[DFT-r2SCAN] orthorhombic Sc₅Pt₂Au₂ (Cmce): volume = 20.1 Å^3/atom